Pd$_2$V$_3$Ti$_3$ (Pmm2) by DFT (r2SCAN) -> elastic stiffness C44 63.2 GPa, elastic stiffness C55 65.3 GPa, elastic stiffness C66 64.6 GPa
TlNaI$_2$ (R$\bar{3}$m) by r2SCAN+rVV10 -> mean atomic volume 37.3 Å3/atom
RuCa$_3$ (Cmcm) by r2SCAN+rVV10 -> σ$_{abs}$/V for a small spherical nanoparticle in water at λ = 400–700 nm 29 μm²/μm³, σ$_{abs}$/V for a small spherical nanoparticle in water at λ = 700–1350 nm 5.8 μm²/μm³
NpY$_2$K$_3$Te$_6$ (C2/m) by hybrid DFT (HSE06) -> calculated bandgap 1.63 eV
AuNiV$_3$ (I4mm) by DFT (r2SCAN) -> shortest V–Ni bond length 2.47 angstrom, shortest V–V distance 2.56 angstrom, shortest Ni–Au bond length 2.69 angstrom
Rb7ZrP4 (Pmn21) by r2SCAN+rVV10 -> 4p-projected electron count per Rb site in the occupied bands 6.0, occupied Rb 4p band center relative to the Fermi level -11.93 eV, 4d-projected electron count per Zr site in the occupied bands 2.9, 3p-projected electron count per P site in the occupied bands 4.4, occupied P 3p band center relative to the Fermi level -0.89 eV
C$_5$H$_3$N$_3$OS (C2/c) by hybrid DFT (HSE06) -> calculated E$_g$ (direct) 3.57 eV, calculated E$_g$^SOC 3.32 eV
C$_{12}$H$_{10}$F$_{13}$IN$_2$S (P$\bar{1}$) by r2SCAN+rVV10 -> energy above the ground-state hull 242 meV per atom, cohesion energy 4.46 eV per atom, mass per unit volume 2.26 g/cc, formation energy with SOC -0.833 eV per atom
Ag3CuS2 (P1) by DFT (r2SCAN) -> copper electric field gradient (V$_{zz}$) -7.81 ×10²¹ V/m², (V$_{xx}$ − V$_{yy}$)/V$_{zz}$ at the Cu site 0.06, modulus of the copper nuclear quadrupole coupling e²Qq/h 41.5 MHz, highest nuclear quadrupole resonance frequency of copper 20.8 MHz
Cu$_2$Sr$_2$SeSF$_2$ (P4mm) by DFT (r2SCAN) -> density-of-states mass of conduction electrons 0.34 m_e, conduction-band effective DOS at 300 K 4.9e+18 cm⁻³, energy separation to the next conduction band 0.55 eV, effective hole mass 1.2 m_e, m$_{dh}$* 4.3 m_e, N$_v$ at 300 K 2.2e+20 cm⁻³
AuCu$_2$Si (Pmmm) by DFT (r2SCAN) -> copper electric field gradient (V$_{zz}$) -2.79 ×10²¹ V/m², (V$_{xx}$ − V$_{yy}$)/V$_{zz}$ at the Cu site 0.12, modulus of the copper nuclear quadrupole coupling e²Qq/h 14.8 MHz, highest nuclear quadrupole resonance frequency of copper 7.44 MHz, silicon electric field gradient (V$_{zz}$) 1.88 ×10²¹ V/m², (V$_{xx}$ − V$_{yy}$)/V$_{zz}$ at the Si site 0.67
ScFePd6 (P4/mmm) by DFT (r2SCAN) -> mean ε2 over 800–2500 nm (interband only, no Drude term) 38
InBa$_2$O$_4$ (I4/mmm) by DFT (r2SCAN) -> N(E$_F$) 0.36 per eV per atom
C4H9Cl2N3Pt (C2/c) by r2SCAN+rVV10 -> average Bader charge of Pt 0.74 e, average Bader charge of C 0.60 e, average Bader charge of N -1.27 e, average Bader charge of H 0.20 e, average Bader charge of Cl -0.58 e
ordered Ba$_{0.6}$Sr$_{0.4}$Cl$_2$ (R$\bar{3}$m) by r2SCAN+rVV10 -> mean atomic volume 30.6 Å3/atom
Mn$_2$NiSe$_4$ (Fd$\bar{3}$m) by DFT (r2SCAN) -> nickel electric field gradient (V$_{zz}$) 0.00 ×10²¹ V/m², manganese electric field gradient (V$_{zz}$) 0.21 ×10²¹ V/m², (V$_{xx}$ − V$_{yy}$)/V$_{zz}$ at the Mn site 0.00, modulus of the manganese nuclear quadrupole coupling e²Qq/h 1.70 MHz, highest nuclear quadrupole resonance frequency of manganese 0.509 MHz, selenium electric field gradient (V$_{zz}$) 2.16 ×10²¹ V/m²
La5Y3Te8 (R-3m) by hybrid DFT (HSE06) -> calculated bandgap 0.00 eV
SnZr$_6$Sb$_2$ (P$\bar{6}$2m) by DFT (r2SCAN) -> elastic stiffness C11 191 GPa, elastic stiffness C12 93.8 GPa, elastic stiffness C13 79.8 GPa, elastic stiffness C33 162 GPa, elastic stiffness C44 57.8 GPa
ZnZrMgSc (P4mm) by DFT (r2SCAN) -> modulus of the magnesium nuclear quadrupole coupling e²Qq/h 0.194 MHz, highest nuclear quadrupole resonance frequency of magnesium 0.058 MHz, zirconium electric field gradient (V$_{zz}$) 1.80 ×10²¹ V/m², (V$_{xx}$ − V$_{yy}$)/V$_{zz}$ at the Zr site 0.00, modulus of the zirconium nuclear quadrupole coupling e²Qq/h 7.67 MHz, highest nuclear quadrupole resonance frequency of zirconium 2.30 MHz
C$_8$H$_{16}$ (P2$_1$/c) by hybrid DFT (HSE06) -> calculated bandgap 7.84 eV
Sn$_2$Ag$_4$La$_3$ (C2/m) by DFT (r2SCAN) -> Im ε$_{inter}$ at ħω = 0.5 eV 34, Im ε$_{inter}$ at ħω = 0.75 eV 29, Im ε$_{inter}$ at ħω = 1 eV 33, Im ε$_{inter}$ at ħω = 1.25 eV 28, Im ε$_{inter}$ at ħω = 1.5 eV 25, Im ε$_{inter}$ at ħω = 2 eV 17
V12AuSi3 (Pmmm) by DFT (r2SCAN) -> 3d-projected electron count per V site in the occupied bands 4.0, occupied V 3d band center relative to the Fermi level -1.58 eV, 5d-projected electron count per Au site in the occupied bands 9.3, occupied Au 5d band center relative to the Fermi level -6.27 eV, 3p-projected electron count per Si site in the occupied bands 3.2, occupied Si 3p band center relative to the Fermi level -3.60 eV
NpO$_2$F$_2$ (R$\bar{3}$m) by hybrid DFT (HSE06) -> highest Np on-site moment magnitude within atom-centered spheres 0.76 μB
Ru$_5$NiSc$_2$B$_2$ (P4/mbm) by DFT (r2SCAN) -> modulus of the nickel nuclear quadrupole coupling e²Qq/h 16.4 MHz, highest nuclear quadrupole resonance frequency of nickel 8.21 MHz, boron electric field gradient (V$_{zz}$) 0.20 ×10²¹ V/m², (V$_{xx}$ − V$_{yy}$)/V$_{zz}$ at the B site 0.50, modulus of the boron nuclear quadrupole coupling e²Qq/h 0.194 MHz, highest nuclear quadrupole resonance frequency of boron 0.101 MHz